Cd on the Ga site (next to 2 As and 2 P) in Al4 As6 Ga3 P1 (Cm, #8) (on 1 of 6 sublattice sites) was studied in LDA (remark: doubtful: it includes the strain energy of another functional's geometry), where its energy of substitution equals 1.2 eV.

Within PET-OMat-S (machine-learned potential), a neutral Al vacancy (site 5 of 5) in Al5As4Sb (Cm) (50-atom cell, from the pure elements) is found to have a formation energy E_f of 3.3 eV.

Ga3 Mg4 Sn1 Sr4 (Pm, #6) was studied in r²SCAN, where its ρ equals 3.855 g/cm^3, its avg. NN distance rNN equals 3.044 Å, its lattice parameter a equals 8.040 Å, its lattice constant b equals 4.785 Å, its cell parameter along the c axis equals 8.685 Å and its ∠(a, c) of the conventional cell equals 90.60 °.

Within HSE12, Cd1 Mg1 S1 Se1 (Pm, #6) is found to have a calculated direct band gap of 2.830 eV.

Al3 Au2 Hf3 Rh1 (P-62m, #189) was studied in HSE, where its electronic DOS in a window of about ±0.2 eV centered on the Fermi energy equals 0.328 states/eV per atom.

Within GGA-PBEsol, Ag1 Au5 Mn2 Pd3 (Cm, #8) is found to have a ρ of 14.64 g/cm^3, an avg. NN distance rNN of 2.774 Å, a lattice parameter a of 8.906 Å, a lattice constant b of 3.954 Å, a cell parameter along the c axis of 10.18 Å and a ∠(a, c) of the conventional cell of 105.6 °.

Within rev-vdW-DF2, Au2 Bi3 (P6_3/mmc, #194) (remark: doubtful) is found to have an electronic DOS in a window of about ±0.2 eV centered on the Fermi energy of 0.462 states/eV per atom.

the In4 Mg1 Pt1(100) surface (I4/mcm, #140) (thickness t = 6.9 Å) was studied in r²SCAN (remark: doubtful), where its electronic DOS in a window of about ±0.2 eV centered on the Fermi energy equals 0.436 states/eV per atom.

Within vdW-DF-C09, the Co1 Fe2 Mn1(11-20) surface (P-6m2, #187) (thickness t = 7.3 Å) (remark: doubtful: it includes the strain energy of another functional's geometry) is found to have a surface energy σ of 3.8 J/m^2.

Within r²SCAN, Ag6 Ca1 Sr1 (Pmm2, #25) is found to have an electronic DOS in a window of about ±0.4 eV centered on the Fermi energy of 0.374 states/eV per atom.

Within r²SCAN+SOC, the Ga3 Pd1 Rh2 Sc3(10-10) surface (P-62m, #189) (thickness t = 6.2 Å) (remark: doubtful: it includes the strain energy of another functional's geometry) is found to have a surface energy σ of 1.8 J/m^2.

Hf on the Nb site in Nb3 O6 Zr1 (R-3, #148) (on 1 of 12 sublattice sites) was studied in r²SCAN+D3(BJ)-ATM, where its calculated width of the largest electronic gap close to EF equals 0.570 eV and its calculated energy gap between occupied and unoccupied states equals 0.570 eV.

Within GGA-PBEsol, Cd2 S2 Se3 Zn3 (R3m, #160) is found to have a conduction-band effective mass of 0.09 mₑ.

A neutral Mo-on-Ta antisite in TaWMo5 (I4mm) (35-atom cell) was studied in r²SCAN, where its electronic DOS in a window of about ±0.4 eV centered on the Fermi energy equals 0.477 states/eV per atom.

Within HSE, the Co1 Ni3 Pt2(10-10) surface (P-3m1, #164) (thickness t = 6.8 Å) is found to have an electronic DOS in a window of about ±0.2 eV centered on the Fermi energy of 0.287 states/eV per atom and a spin polarization near EF of -10.74 %.

The (010) surface of CaPtSi (Pnma) (6.5 Å film) was studied in r²SCAN, where its WF equals 3.4 eV.

Within GGA-PBEsol, the Ag1 Al2 Mg1 Sr1(010) surface (Imm2, #44) (thickness t = 6.8 Å) is found to have a WF of 3.6 eV.

Within HSE, a neutral F vacancy (4-fold site) in K2NaCdF6 (I4/m) (30-atom cell) (remark: doubtful: the average over energy may be far from the value at the Fermi level itself, and can even change the other way) is found to have an electronic DOS in a window of about ±0.4 eV centered on the Fermi energy of 0.423 states/eV per atom.

A nanosheet of Mo1 S2 Se2 Ta1 (Pmc2_1, #26) (4 layers thick) was studied in r²SCAN+D3(BJ), where its cleavage energy equals 0.5 J/m^2.

P substituting for N (site 2 of 2) in Hf2Ti3N4 (P-3m1) (1 in 16) was studied in GGA-PBEsol, where its electronic DOS in a window of about ±0.4 eV centered on the Fermi energy equals 0.483 states/eV per atom.

Within GGA-PBEsol, the Hf1 Rh1 Sc1 Zn1(110) surface (P4mm, #99) (thickness t = 9.1 Å) is found to have a WF of 3.9 eV.

The neutral Sc self-interstitial in Ge1 Sc5 Se5 (P-1, #2) (33 atoms/cell) was studied in r²SCAN+rVV10, where its electronic DOS in a window of about ±0.4 eV centered on the Fermi energy equals 0.350 states/eV per atom.

Mg5Se4Te (I-4m2) was studied in r²SCAN, where its E_form equals -1.4 eV atom⁻¹.

Within r²SCAN, TiMnIrZn (F-43m) is found to have a lattice parameter a of 6.124 Å, a ρ of 10.43 g/cm^3, an avg. NN distance rNN of 2.652 Å and a minimum interatomic distance of 2.652 Å.